First-principles data

Compound	Symmetry	Case	Method	Remark	Result
dissociation of adsorbed CH3OH into adsorbed CH3O and H on (CH3)3CN-precovered Mo(110) (2.9 (CH3)3CN per nm²)	-	surface cell area 1.75 nm²	RPBE//rev-vdW-DF2	any barrier to entering the layer is left out	transition-state level on the energy profile, with the gas-phase reactant as zero 0.76 eV
orthorhombic C1 Mo2	Pbcn	F(i) diffusion, at the highest-energy saddle point for 3D diffusion, F coordinated by 4 Mo and 3 C	r²SCAN	-	lower local-mode energy ħω_⊥ of fluorine transverse to the path (frozen host) 66 meV; vibrational quantum of F for the higher of two modes orthogonal to the reaction coordinate (rigid host) 75 meV
monoclinic ZrO2	P21/c	fluorine at the oxygen position next to scandium at the zirconium position, global-minimum configuration found for each charge state	HSE06	not checked against measurements	lowest eigenvalue of the elastic dipole tensor in charge state 0 (positive for lattice expansion) -3.0 eV; middle principal value of the elastic dipole tensor P_ij at q = 0 (positive = expands the crystal) -0.1 eV; largest eigenvalue of the defect force-dipole tensor at charge 0 (positive when the defect expands the lattice) 1.4 eV
cuprite Cu2O	-	chlorine at the oxygen position next to a copper vacancy, global-minimum configuration found for each charge state	r²SCAN	not checked against measurements	relaxation volume for q = -1, E_F at the VBM -7.2 Å³; defect relaxation volume in charge state -1 at E_F = E_CBM -10.1 Å³